| Compound | System | Method | Remark | Quadrupole coupling C_Q of ²H [MHz] | Field-gradient asymmetry η |
|---|---|---|---|---|---|
| a-InGaZnO₄ model prepared by cooling at 3 K/ps | H atom (neighbours Ga at 1.70 Å (which has 4 O), Zn at 1.87 Å (4 O); nearest O at 2.30 and 2.39 Å) at interstitial H (charge -1; as H on metal; nearest metals Ga at 1.7 Å, Zn at 1.9 Å, Ga at 2.4 Å, Ga at 2.6 Å and Ga at 3.2 Å) | LAK on r2SCAN geometries | such values missed their lab check, which had only other elements; a learned potential made the glass; usually not the lowest form at this charge | 0.042 | 0.68 |